Calculations on an ordered alloy with silicon at a site fraction x = 1/8 on the arsenic sublattice of GaAs in F-43m, No. 216 (neutral Ga8As7Si supercell, space group F-43m, uniaxial tension along [111], all other stress components relaxed) with DFT-r2SCAN yield a lateral strain normal to both the tensile axis and [1-10] at 15% elongation of -1.9 %, a lateral strain normal to both the tensile axis and [1-10] at 16.6% elongation of -2.0 %, a lateral strain normal to both the tensile axis and [1-10] at 17.5% elongation of -1.9 %, a lateral strain normal to both the tensile axis and [1-10] at 18.8% elongation of -1.9 % and a lateral strain normal to both the tensile axis and [1-10] at 20% elongation of -1.9 %.
With HSE06-D3(BJ)//r²SCAN+rVV10, we obtain for the etch step (*O)3SiF + CHF3(g) → (*O)2SiF2 + *OCHF2 (CHF3 breaking the Si-O back bond) on single-silanol-terminated (101) surface of α-cristobalite SiO2 with a hydroxyl density of 4.9 nm⁻² (1.63 nm² supercell) (remark: r2SCAN+rVV10 missed its lab check on barriers) an energy barrier from the adsorbed reactants to the transition state of 3.10 eV, an ETS (relative to separated reactants) of 2.79 eV, an Ea,rev of 2.30 eV and an overall energy barrier (largest rise from any state to a later one) of 3.10 eV.
Calculations on the gas-phase dissociative electron attachment e⁻ + InMe(AsH3) → In(AsH3) + CH3⁻ with B2GP-PLYP-D3(BJ)//ωB97X-D3(BJ) (remark: not checked against measurements) yield a 0 K thermochemical threshold energy of 2.28 eV.
With PBEsol on rescaled r²SCAN geometries, we obtain for an isolated [100] nanowire with a diameter of 0.65 nm, made of Ir in Fm-3m, No. 225 (periodic cell containing 9 atoms) (remark: not checked against measurements) a formation energy per atom relative to the parent bulk crystal at 0 K of 2.049 eV/atom and an effective surface energy γ_eff at 0 K (excess energy per nominal area) of 3.78 J/m².
With DFT-r2SCAN, we obtain for a substitutional fluorine impurity (F_O) in amorphous In-Ga-Zn-O of composition In:Ga:Zn = 5:1:6 (charge -1, as a fluoride ion, with two electrons trapped near it, with F bonded to Zn at 1.99 Å, Zn at 2.03 Å) (remark: a learned potential made the glass; in a larger cell the conduction band may take its electrons) a largest harmonic vibrational wavenumber with only the defect atoms free to move of 385 1/cm and a Bader charge q_Bader of that F of -0.81 e.
Calculations on the etch step *WF4 + *F → WF5(g) (the W is an adatom, and takes F from the terrace) on W(110) with 0.9 F per nm² on its terrace (1.13 nm² cell) with rev-vdW-DF2//r²SCAN+rVV10 (remark: not checked against measurements; a higher saddle may lie on the way; the open-shell product is less sure) yield a maximum energy climb along the path through desorption, from any state to a later one of 4.40 eV.
With CCSD(T)//ωB97X-D3(BJ), we obtain for the gas-phase dissociative ionization e⁻ + InBrI → InI + Br⁺ + 2 e⁻ (remark: not checked against measurements) a 0 K thermochemical threshold energy of 13.14 eV.
Calculations on the reaction MoO2Cl2 → MoO2Cl* + Cl* (dissociative adsorption) on non-crystalline InGaZnO4 with an adsorbate-free surface (1.16 nm² surface cell) with HSE06-D3(BJ)//r²SCAN+rVV10 (remark: r2SCAN+rVV10 missed its lab check on barriers; one patch of a glass that a learned potential made) yield an Ea (from the adsorbed state) of 0.59 eV, an energy of the transition state with respect to the infinitely separated reactants of -2.39 eV and an Ea,rev of 0.19 eV.
Calculations on the reactant complex of the gas-phase oxidative addition Ru(dmbd)(CO)2 + CH3OH → RuH(CH3O)(dmbd)(CO)2 (singlet; dmbd: 2,3-dimethylbutadiene) with PBE0-D3(BJ)//ωB97X-D3(BJ) (remark: not checked against measurements) yield a H − H(separated reactants) at 298 K of -62.8 kJ mol⁻¹.
With CCSD(T)//ωB97X-D3(BJ), we obtain for the process ScCl2(NCO)(g) + e⁻ → ScCl(NCO)(g) + Cl⁺(g) + 2e⁻ (remark: not checked against measurements) a 0 K thermochemical threshold energy of 18.43 eV.
With HSE06-D3(BJ)//r²SCAN+rVV10, we obtain for the reaction O-H* + Hf(NMe2)4 → O-Hf(NMe2)3* + HNMe2 (Hf(NMe2)4 = tetrakis(dimethylamido)hafnium) at a full inhibitor layer of (dimethylamino)trimethylsilane (bound by SiMe3(NMe2) + H* → SiC3H9* + C2H7N; 2.0 per nm²), less one molecule per cell, on beta-Si3N4 (0001) with 6.0 OH and 6.0 NH groups per nm² (1.50 nm² surface unit cell) (remark: not checked against measurements; the slab has a lower form) a ΔE_rxn (separated reactants → adsorbed products) of -2.42 eV and an E(separated products) − E(separated reactants) of -2.06 eV.
With rev-vdW-DF2, we obtain for the CH3NC(CH3)NCH2* ⟶ CH3NC(CH3)NCH* + H* dissociation on the mixed Ru/Si-terminated (110) facet of RuSi (CsCl type) (remark: not checked against measurements) a ΔEr (each adsorbed species calculated separately) of 0.46 eV.
With ωB97M-V//ωB97X-D3(BJ), we obtain for gaseous ZrCp(NMe2) (name: (cyclopentadienyl)(dimethylamido)zirconium) (remark: a ground state's spin is unsure) a Zr 4d contribution to the orbital occupied by the extra electron at the optimized anion geometry of 67 %, a C 2p contribution to the orbital occupied by the extra electron at the optimized anion geometry of 11 %, a Zr 5s contribution to the orbital occupied by the extra electron at the optimized anion geometry of 9 %, a fraction of the relaxed anion's excess-electron orbital outside the occupied free-atom shells of 12 % and an RMS radius of the excess-electron orbital in the relaxed anion of 2.2 Å.
Calculations on gaseous Rh(thd) (name: (2,2,6,6-tetramethyl-3,5-heptanedionato)rhodium) with ωB97X-D3(BJ) (remark: a ground state's spin is unsure) yield a r(Rh-O) (center to ligand) of 1.983 Å and an O–Rh–O angle of 97 °.
With PBE0-D3(BJ), we obtain for the gas-phase reaction SiH2Br2 → SiHBr2 + H a d_reactant(Si-H), leaving ligand of 1.475 Å, a total WMBO to the leaving ligand of 0.91, a relaxed stretching force constant of the bond being broken of 294 N/m, a q_Bader(LG), reactant (LG = leaving group) of -0.65 e and an electronic dissociation energy to unrelaxed fragments of 372 kJ mol⁻¹.
With r²SCAN with HSE06 band edges, we obtain for a Pb dopant on a Zr site (Pb_Zr) in tetragonal ZrO2 (remark: a further charge may be stable) a highest thermodynamically stable charge state of 0.00 e and a lowest stable charge state q of -2 e.
Calculations on Ba(H2O)9²⁺ (aq) (capped square antiprismatic, singlet) with ωB97M-V/SMD//B3LYP-D4 with no outer waters yield a smallest Ba–O(water) Wiberg bond index (WBI) of 0.03 and a highest Wiberg bond index (WBI) between Ba and a coordinated water molecule of 0.04.
With LAK on r²SCAN geometries, we obtain for an In atom (neighbours O at 2.09, 2.14, 2.18, 2.28 and 2.42 Å; nearest metal In at 3.13 Å; 2.01 Å from the defect) at an O vacancy (charge +1; the missing O was bonded to 2 In and 1 Ga; nearest metals Ga at 1.7 Å, In at 2.0 Å, In at 2.3 Å, Ga at 3.4 Å and Ga at 3.4 Å) in amorphous ternary oxide containing indium and gallium in a mole ratio of 1 to 2 (remark: a learned potential made the glass; this form is never the stable one in HSE06) a Ns↑ − Ns↓ in the atom's PAW sphere of 0.043 electrons, an on-site p spin magnetisation within the PAW radius of 0.029 electrons and a spin-up minus spin-down d occupation in the atom's PAW sphere of 0.007 electrons.
Calculations on one HF molecule in porous organosilicate glass (SiCOH) with a CH3:Si ratio of 2:3 (Si27C18O45H54 model) (most stable site in a single supercell, center 2.62 Å from the nearest unperturbed host atom, shortest guest–host distance d(H–O) = 1.66 Å) with rev-vdW-DF2 on r²SCAN+rVV10 geometries (remark: not checked against measurements; the glass is a bond-switching model) yield a solution energy E_sol (gas-phase reference, negative = bound) of -0.48 eV.
With HSE06+D3(BJ)//r²SCAN+rVV10, we obtain for a 1T-PtSe2-monolayer-supported W4 cluster (most stable cluster geometry obtained, surface reaction not included) (remark: the same calculation in r2SCAN+rVV10 missed its lab check; includes a reaction with the surface; rests on an intact structure that is metastable against reacting with the surface) a binding energy per atom relative to isolated adatoms (positive = bound) of -1.84 eV.
Calculations on the reaction HCl(g) → HCl(surface, split or whole) on initially bare Si(100), with buckled dimers (p(2×2)), after adsorbing 6.8 HCl per nm² (1.18 nm² cell) with rev-vdW-DF2//r²SCAN+rVV10 (remark: r2SCAN+rVV10 missed its lab check on metals; a rebuilt layer, which a real surface needn't reach) yield an average reaction energy from zero to this coverage of -1.74 eV and a mean reaction energy between 5.1 nm⁻² and this coverage of -0.67 eV.
With LAK ΔSCF on r²SCAN geometries, we obtain for an O atom (of a hydroxyl; neighbours In at 2.29 Å (which has 6 O), In at 2.34 Å (6 O), In at 2.43 Å (6 O); H at 0.974 Å; 0.97 Å from the defect) at interstitial H (charge +1; as a hydroxyl; nearest metals In at 2.6 Å, In at 2.7 Å, In at 2.7 Å, Ga at 2.9 Å and In at 3.0 Å) in a-InGaZnO (In:Ga:Zn = 10:1:1) (remark: a learned potential made the glass; without the cell's charged background, about 0.2 eV higher per unit of positive charge) an O 1s XPS binding energy shift vs. the mean over O atoms in the defect-free film of 1.85 eV.
With r²SCAN+rVV10, we obtain for Zn-doped wurtzite Al0.67Sc0.33N with 18.8% cation substitution and compensating N vacancies on 6.25% of N sites (fully relaxed Al23Sc16Zn9N45 supercell, one special quasi-random structure) (remark: this method missed its lab check) an ε∞ (E ⊥ c) of 5.27 and an optical dielectric constant along the c-axis of 5.66.
With transition-state theory on rev-vdW-DF2//r²SCAN+rVV10, we obtain for the reaction N-H* + PH2(tBu) → N-PH(tBu)* + H2 (PH2(tBu) = (tert-butyl)phosphine) on amorphous Si2N2O slab bearing NH2 (1.7 nm⁻²), OH (3.4 nm⁻²) and NH (3.4 nm⁻²) (1.18 nm² slab cell, gas phase at 10 Pa) (remark: this method missed its lab check on sticking probabilities; its edge-sharing tetrahedra may be unusually reactive; one patch of a glass that a learned potential made; the slab has a lower form; with estimated vibrations) a log10 of the forward rate constant from the adsorbed state (s⁻¹) at 250 °C of -9.0.